Crystal & Case & Functional & Remark & Result \\
\hline
methylated amorphous SiO₂ as a model for SiOCH, with 2.8 Si–CH₃ nm⁻² and 1.4 OH nm⁻² & reaction EtOH → OEt* + H* (by O-H scission, opening one of the surface's Si-O bonds; EtOH = ethanol), 1.45 nm² cell, gas at 10 Pa & transition-state theory on r2SCAN+rVV10 & this method missed its lab check on sticking probabilities; one patch of a glass that a learned potential made; the product can fall back, so it assumes a further step that takes 1 s; the slab may have a lower form & log10 of the net rate per site in s⁻¹ at 150 °C, for this reaction in the absence of competing ones -3.8; log10 of the net rate per site in s⁻¹ at 250 °C, for this reaction in the absence of competing ones -5.6; log10 of the net rate per site in s⁻¹ at 350 °C, for this reaction in the absence of competing ones -6.8; log10 of the net rate per site in s⁻¹ at 450 °C, for this reaction in the absence of competing ones -7.6 \\
clean (110) surface of tungsten & reaction HfCl4 → HfCl3* + Cl* at a full inhibitor layer of butanoic acid (bound by nPrCOOH → C4H7O* + O* + ½ H2; 4.0 per nm²), less one molecule per cell,, 1.48 nm² cell, gas at 10 Pa & transition-state theory on rev-vdW-DF2//r2SCAN+rVV10 & not checked against measurements; from a constrained structure, not a true saddle; the inhibitors move aside, over an unknown barrier; the product can fall back, so it assumes a further step that takes 1 s; with estimated vibrations & log10 of the net rate per site in s⁻¹ at 150 °C, for this reaction in the absence of competing ones 3.8; log10 of the net rate per site in s⁻¹ at 250 °C, for this reaction in the absence of competing ones 3.2; log10 of the net rate per site in s⁻¹ at 350 °C, for this reaction in the absence of competing ones 1.9 \\
clean (110) surface of molybdenum & reaction Mo(cht)(CO)3 → Mo(cht)(CO)2* + CO* (Mo(cht)(CO)3 = tricarbonyl(cycloheptatriene)molybdenum) at a full inhibitor layer of trimethoxy(propyl)silane (bound by Si(nPr)(OMe)3 → SiC5H13O2* + CH2O* + ½ H2; 2.0 per nm²), less one molecule per cell,, 1.54 nm² cell, gas at 10 Pa & transition-state theory on rev-vdW-DF2//r2SCAN+rVV10 & not checked against measurements; a spectator ligand has slipped on or left its metal; a structure isn't fully relaxed; an unconfirmed saddle; the inhibitors move aside, over an unknown barrier; with estimated vibrations & log10 of the net rate per site in s⁻¹ at 150 °C, for this reaction in the absence of competing ones 4.2; log10 of the net rate per site in s⁻¹ at 250 °C, for this reaction in the absence of competing ones 4.1; log10 of the net rate per site in s⁻¹ at 350 °C, for this reaction in the absence of competing ones 4.1 \\
amorphous HfO₂ with 6.7 OH per 100 Å² of surface & reaction O-H* + HfCl4 → O-HfCl3* + HCl at a full inhibitor layer of trimethoxy(phenyl)silane (bound by SiPh(OMe)3 + H* → SiC8H11O2* + CH4O; 2.5 per nm²), 1.19 nm² cell, gas at 10 Pa & transition-state theory on r2SCAN+rVV10 & not checked against measurements; an unconfirmed saddle; one patch of a glass that a learned potential made; other bonds change too; with estimated vibrations & log10 of the net rate per site in s⁻¹ at 150 °C, for this reaction in the absence of competing ones -6.4; log10 of the net rate per site in s⁻¹ at 250 °C, for this reaction in the absence of competing ones -5.5; log10 of the net rate per site in s⁻¹ at 350 °C, for this reaction in the absence of competing ones -4.9 \\
clean (0001) surface of ruthenium & reaction C2H5S* → C2H4 + SH* at a full inhibitor layer of ethanethiol (bound by EtSH → C2H5S* + ½ H2; 6.3 per nm²), 1.57 nm² cell & transition-state theory on rev-vdW-DF2//r2SCAN+rVV10 & r2SCAN+rVV10 missed its lab check on layers' densities and losses; a higher saddle may lie on the way; the loss may only thin the layer; the path was followed in a higher electronic state; the saddle covers only part of the step; with estimated vibrations & log10 of the net rate per site in s⁻¹ at 150 °C, for this reaction in the absence of competing ones -4.7; log10 of the net rate per site in s⁻¹ at 250 °C, for this reaction in the absence of competing ones -1.3; log10 of the net rate per site in s⁻¹ at 350 °C, for this reaction in the absence of competing ones 1.0; log10 of the net rate per site in s⁻¹ at 450 °C, for this reaction in the absence of competing ones 2.7 \\
amorphous Si3N4 with 4.3 NH2 and 4.3 NH per nm² & reaction N-H* + HfCl4 → N-HfCl3* + HCl at a full inhibitor layer of dichlorodimethylsilane (bound by SiMe2Cl2 + H* → SiC2H6Cl* + HCl; 2.6 per nm²), less one molecule per cell,, 1.16 nm² cell, gas at 10 Pa & transition-state theory on optB88-vdW//r2SCAN+rVV10 & not checked against measurements; from a constrained structure, not a true saddle; its edge-sharing tetrahedra may be unusually reactive; one patch of a glass that a learned potential made; the products lie above the transition state; the slab has a lower form; with estimated vibrations & log10 of the net rate per site in s⁻¹ at 150 °C, for this reaction in the absence of competing ones -1.8; log10 of the net rate per site in s⁻¹ at 250 °C, for this reaction in the absence of competing ones 1.6; log10 of the net rate per site in s⁻¹ at 350 °C, for this reaction in the absence of competing ones 2.3 \\
hydroxylated m-ZrO₂(1̄11) with 4.5 bridging OH/nm² & reaction O-[C5H13O2Si]* + Ru(EtCp)2 → O-Ru(EtCp)* + [C5H13O2Si]EtCp* (Ru(EtCp)2 = bis(ethylcyclopentadienyl)ruthenium) at a full inhibitor layer of trimethoxy(propyl)silane (bound by Si(nPr)(OMe)3 + H* → SiC5H13O2* + CH4O; 2.3 per nm²), less one molecule per cell,, 1.33 nm² cell, gas at 10 Pa & transition-state theory on HSE06-D3(BJ)//r2SCAN+rVV10 & not checked against measurements; the product can fall back, so it assumes a further step that takes 1 s; with estimated vibrations & log10 of the net rate per site in s⁻¹ at 150 °C, for this reaction in the absence of competing ones -47.1; log10 of the net rate per site in s⁻¹ at 250 °C, for this reaction in the absence of competing ones -40.1; log10 of the net rate per site in s⁻¹ at 350 °C, for this reaction in the absence of competing ones -36.1 \\
amorphous Al₂O₃ with 7.2 OH per 100 Å² of surface & reaction O-[C3H9Si]* + AlMe2(OiPr) → O-AlMe(OiPr)* + [C3H9Si]Me (AlMe2(OiPr) = isopropoxodimethylaluminium) at a full inhibitor layer of (dimethylamino)trimethylsilane (bound by SiMe3(NMe2) + H* → SiC3H9* + C2H7N; 2.7 per nm²), 1.11 nm² cell, gas at 10 Pa & transition-state theory on optB88-vdW//r2SCAN+rVV10 & not checked against measurements; one patch of a glass that a learned potential made; the slab has a lower form; with estimated vibrations & log10 of the net rate per site in s⁻¹ at 150 °C, for this reaction in the absence of competing ones -8.7; log10 of the net rate per site in s⁻¹ at 250 °C, for this reaction in the absence of competing ones -8.2; log10 of the net rate per site in s⁻¹ at 350 °C, for this reaction in the absence of competing ones -7.8 \\
clean (111) surface of copper & reaction [C8H17S]* + Hf(NMe2)4 → NMe2* + [C8H17S]Hf(NMe2)3 (Hf(NMe2)4 = tetrakis(dimethylamido)hafnium) at a full inhibitor layer of 1-octanethiol (bound by OctSH → C8H17S* + ½ H2; 6.1 per nm²), 1.48 nm² cell, gas at 10 Pa & transition-state theory on optB88-vdW//r2SCAN+rVV10 & not checked against measurements; a surface atom is drawn up, over an unknown barrier; an inhibitor lifts off the surface, over an unknown barrier; from a constrained structure, not a true saddle; the final products' energy is unknown; with estimated vibrations & log10 of the net rate per site in s⁻¹ at 150 °C, for this reaction in the absence of competing ones -43.7; log10 of the net rate per site in s⁻¹ at 250 °C, for this reaction in the absence of competing ones -36.4; log10 of the net rate per site in s⁻¹ at 350 °C, for this reaction in the absence of competing ones -31.4 \\
bare TiN(100) slab & reaction imidazole → C3H3N2* + H* (by C-H scission, with the H going to the surface's N), 1.16 nm² cell, gas at 10 Pa & transition-state theory on r2SCAN+rVV10 & this method missed its lab check on sticking probabilities; its electronic state is in doubt; the product can fall back, so it assumes a further step that takes 1 s; with estimated vibrations & log10 of the net rate per site in s⁻¹ at 150 °C, for this reaction in the absence of competing ones -8.2; log10 of the net rate per site in s⁻¹ at 250 °C, for this reaction in the absence of competing ones -9.0; log10 of the net rate per site in s⁻¹ at 350 °C, for this reaction in the absence of competing ones -9.6; log10 of the net rate per site in s⁻¹ at 450 °C, for this reaction in the absence of competing ones -10.0 \\
Si(100)-(2×1), with one H on each dimer atom & reaction SiMe3(NMe2) → SiMe3* + NMe2* (opening one of the surface's Si-Si bonds; SiMe3(NMe2) = (dimethylamino)trimethylsilane), 1.18 nm² cell, gas at 10 Pa & transition-state theory on optB88-vdW//r2SCAN+rVV10 & r2SCAN+rVV10 missed its lab check on sticking probabilities; the product can fall back, so it assumes a further step that takes 1 s; with estimated vibrations & log10 of the net rate per site in s⁻¹ at 150 °C, for this reaction in the absence of competing ones -20.4; log10 of the net rate per site in s⁻¹ at 250 °C, for this reaction in the absence of competing ones -16.8; log10 of the net rate per site in s⁻¹ at 350 °C, for this reaction in the absence of competing ones -14.8; log10 of the net rate per site in s⁻¹ at 450 °C, for this reaction in the absence of competing ones -14.6 \\